rhombohedral V2AgCuO6 (R3) was studied in r2SCAN+rVV10 (remark: doubtful: it includes the strain energy of another functional's geometry), where its alloy formation enthalpy from the R-3 parent compounds CuVO3 and AgVO3 equals 26.47 meV per atom.